Computed values

crystal & symmetry & system & method & remark & result \\
\hline
Lu$_2$S$_3$ & R-3c & - & strained cells' stresses (r2SCAN) & - & longitudinal elastic constant c$_l$ (input to AMSET) 128 GPa \\
MnO(SeO$_4$) & C2/c & (010) face & r²SCAN & perhaps lowered by a distortion & surface formation energy 0.6 J/m2 \\
RbBiTe$_2$ & R-3m & - & strained cells' levels (r2SCAN, without spin-orbit coupling) & - & deformation potential E$_{def}$ of the valence band 1.8 eV \\
Sn$_2$Te$_5$ & C2/m & - & HSEsol & - & calculated band-gap energy 0.0 eV \\
CdIn$_2$SnP$_4$ & I-42m & - & r2SCAN+rVV10 & - & magnetization M 0.0 μB per atom \\
LaCu$_2$Ga$_5$ & Immm & - & anisotropic Eliashberg theory in r2SCAN & - & T$_c$ (anisotropic Eliashberg, r2SCAN, any SOC correction included) 0.5 K \\
PrNi$_2$Sn$_2$ (001) & I4/mmm & nonmagnetic calculation & r²SCAN & - & surface formation energy 1.1 J/m2 \\
BaSr2Y2Cu2PtO10 & Cm & - & r2SCAN+U & - & K$_0$ 116 GPa \\